DFT results

Within r²SCAN, Sn<sub>3</sub>ZrO<sub>8</sub> (Cm) is found to have a volume of 14.3 Å^3/atom. Within PBEsol, RbTe (Pbam) is found to have a volume of 37.9 Å^3/atom.